{"formula": "Sn_Zn with added H near the a-Al₂O₃/a-InGaZn₄O₇ interface", "case": "in the amorphous InGaZn₄O₇, 6.8 Å away from interface 1", "xc": "HSE06 hybrid DFT", "remark": "one site in one model; the glass itself may hold the carrier; this method missed its lab check", "(+3/+1) charge transition level above the VBM of amorphous InGaZn₄O₇ [eV]": 2.39}